r²SCAN run on La3 Nb1 O7 (Cmcm), Ce dopant on a La site (4-fold site), 1 of 12 replaced (remark: doubtful) finished: net spin moment of the cell = 1 μB
r2SCAN+D3(BJ) run on NbSnS3Se (P3m1), Sb substituting for Sn (next to 6 S), 1 in 6 finished: density of states within about 0.4 eV of the Fermi level = 0.394 states/eV per atom
optB88-vdW run on B1 Nb1 V1 (I4/mmm), (100)-oriented surface, t_film = 8.2 Å (remark: doubtful: it includes the strain energy of another functional's geometry) finished: surface energy = 3.38 J/m2
PBEsol run on As2 Ga3 In2 N3 (Cm), (010)-oriented surface, t_film = 5.4 Å finished: electron affinity = 4.45 eV
mBEEF run on Al3 Ir2 Mn1 (P4/mmm), (110)-oriented surface, t_film = 8.3 Å (remark: doubtful: it includes the strain energy of another functional's geometry) finished: surface energy = 2.08 J/m2
LDA run on La2Ni2Sn (P4/mbm), neutral La vacancy, 30-atom cell finished: density of states within about 0.4 eV of the Fermi level = 0.747 states/eV per atom
r2SCAN+SOC run on Fe1 Ir1 Ti2 (Fm-3m) finished: density of states within about 0.2 eV of the Fermi level = 0.472 states/eV per atom, largest spin moment on one atom = 1.818 μB, largest orbital moment on one atom, in size = 0.027 μB
MACE-MPA-0 (machine-learned potential) run on As1 Cu6 P1 S4 Se4 (Amm2) finished: shear modulus (Hill average) = 20.40 GPa, Young's modulus (Hill average) = 54.62 GPa, highest zone-centre vibration of the computed cell = 348.5 cm⁻¹, energy of mixing from Cu3AsS2Se2 and Cu3PS2Se2 in the Fmm2 structure = 2.477 meV/atom, Poisson's ratio (Hill average) = 0.339, longitudinal speed of sound in a polycrystal = 4.141 km/s
PBEsol+DMFT run on TiCo8 (I4/mmm) finished: largest lasting moment of a d shell in the paramagnet = 0.566 μB, largest instantaneous moment of a d shell = 1.609 μB, mass enhancement of the quasiparticles = 1.877
PET-MAD-S 1.6 (machine-learned potential) run on Ti4C2PSe (P-6m2), neutral Ti vacancy (site 1 of 2), 32-atom cell, from the pure elements finished: formation energy = 3.84 eV
HSEsol+SOC run on Zn2InSb2 (P-3m1), (11-20) surface, 6.5 Å film finished: work function = 4.78 eV
MACE-MPA-0 (machine-learned potential) run on Cu1 Ru3 Ta2 Ti2 (R3m) finished: shear modulus (Hill average) = 24.22 GPa, Young's modulus (Hill average) = 69.65 GPa, elastic constant C11 = 263.7 GPa, elastic constant C12 = 170.2 GPa, elastic constant C13 = 136.2 GPa, elastic constant C33 = 270.6 GPa